CrIr (space group P-6m2); r2SCAN; theoretical band gap Eg: 0.00 eV
ScPd6Ga2 (space group C2/m), (010) surface, 9.0 Å film; PBEsol; vacuum work function: 4.53 eV
Rb2K2OBr2 (100) (space group I4/mmm), slab thickness = 10.3 Å; LDA; E_vac − E_CBM: 1.40 eV
Hf2ZrC3 (space group I4/mmm), (100) surface, 9.8 Å film; r2SCAN+SOC (remark: doubtful: it includes the strain energy of another functional's geometry); surface formation energy: 3.68 J/m2
GdScO3 (space group P21/m); r2SCAN; formation energy from the elements: -3.72 eV/atom
TbIr2B2 (space group Fddd), (100) surface, 4.4 Å film; PBEsol; average nearest-neighbor distance: 2.160 angstrom; distance between the top and bottom atomic planes of the slab: 2.831 angstrom; min. internuclear distance: 1.986 angstrom
RuRh3 (0001) (space group P6_3/mmc), slab thickness = 8.6 Å; SG4; surface formation energy: 2.57 J/m2
HfAgZn (11-20) (space group P-6m2), slab thickness = 6.8 Å; HSE06 (remark: doubtful: it includes the strain energy of another functional's geometry); surface formation energy: 1.56 J/m2
IrNi3B2 (100) (space group C2/m), slab thickness = 11.3 Å; r2SCAN+rVV10; vacuum work function: 5.19 eV
Pd7InSb2As2 (space group C2/m); PBEsol (remark: doubtful: it relaxed to a cell whose proportions differ from the given one's by over 8%); bulk modulus K: 117 GPa
UAsSb (space group P4/nmm), Si substituting for As, 1 in 8; LDA; density of states within about 0.4 eV of the Fermi energy: 2.042 states/eV per atom; spin polarization near the Fermi level: 3.68 %; total magnetization of the cell: 0.796 μB; maximum atom-resolved spin moment: 1.539 μB
La3Te2S (11-20) (space group P-3m1), slab thickness = 8.6 Å; r2SCAN; vacuum work function: 2.62 eV
Ca2HfThBr12 (space group Pmm2); rVV10; formation energy from the elements: -1.95 eV/atom
Cs2ReFBr5 (space group I4mm), neutral Cs-site vacancy, 36 atoms per supercell; mBEEF (remark: not the ground state); theoretical maximum gap around the Fermi energy: 1.335 eV; theoretical HOMO-LUMO gap: 0.000 eV
ScAlN2 (space group Pm); HSE06; theoretical maximum gap around the Fermi energy: 4.444 eV; theoretical HOMO-LUMO gap: 4.444 eV
Ni6BSn2 (111) (space group Fm-3m), slab thickness = 8.7 Å; PBEsol; surface formation energy: 1.45 J/m2
Hf2PSe (space group R3m), As substitutional on P, 14.3% As substitution; PBEsol; density of states within about 0.4 eV of the Fermi energy: 0.568 states/eV per atom
Heusler TiPd2Al (110) (space group Fm-3m), slab thickness = 15.3 Å; HSE06; density of states within about 0.2 eV of the Fermi energy: 0.477 states/eV per atom
Sr2Au2Al (space group Fdd2), neutral Al antisite on the Au site, 30 atoms per supercell; BLYP; density of states within about 0.4 eV of the Fermi energy: 0.574 states/eV per atom
TiSn2S2Se4 (space group C2/m), isolated sheet, 1 layer thick; HSE06+D3; cleavage energy Ecl: 0.23 J/m2
KRhF6 (11-20) (space group R-3m), slab thickness = 11.3 Å; r2SCAN; average nearest-neighbor distance: 1.982 angstrom; distance between the top and bottom atomic planes of the slab: 10.29 angstrom; min. internuclear distance: 1.856 angstrom
Zr2Ti2VN5 (space group R3m), C substituting for N (next to 3 V and 3 Zr), 1 in 20; PBEsol; lattice parameter along the a axis: 3.068 angstrom; lattice parameter c: 37.37 angstrom; average distance from the dopant site to its 6 nearest neighbors: 2.114 angstrom; volume change per atom: 0.421 %
Pd5CuIn4 (110) (space group P4/mmm), slab thickness = 9.1 Å; HSE06; vacuum work function: 4.50 eV
Ag5Al2 (space group P-1), In substitutional on Al, substituted fraction x = 1/8; HSEsol; density of states within about 0.4 eV of the Fermi energy: 0.237 states/eV per atom